Calculated properties

Q: What does r2SCAN meta-GGA give for V_P near the Al2O3/InP(001) interface with In termination (distance into InP from interface 1 of 2.0 Å, interface 1 being the upper (001) face of InP with cation termination, against Al2O3, neighbours 4 In) (remark: one site in one model; one charge is only metastable; includes a wider rearrangement of the stack; the same calculation in HSE06 missed its lab check)?
A: The transition level above valence band of InP (+3/+1) is -0.33 eV and the transition level above valence band of InP (+2/+1) is -0.90 eV.